We ran AM05 on PdTiSi₂ (P2₁/m, #11) and found that its average DOS within approximately ±0.2 eV of the Fermi level is 0.343 states/eV per atom. We ran DFT (PBE) on a (111) film of AlCu3 (about 8 Å thick) and found that its theoretical bandgap is 0.0 eV.